Simulation summary

compound; system; functional; remark; XPS chemical shift ΔE_b of the O 1s level relative to its mean in the defect-free film [eV]
a-InGaZnO4 (low density, 5.24 g/cc); "O atom (of a hydroxyl; neighbours Ga at 1.88 Å (which has 4 O), Zn at 1.93 Å (4 O); H at 1.005 Å; 1.0 Å from the defect) at interstitial H (charge +1; as a hydroxyl; nearest metals Ga at 2.5 Å, Zn at 2.5 Å, Zn at 2.9 Å, In at 3.1 Å and In at 3.4 Å)"; LAK ΔSCF on r2SCAN geometries; "a learned potential made the glass; without the cell's charged background, about 0.2 eV higher per unit of positive charge"; 1.41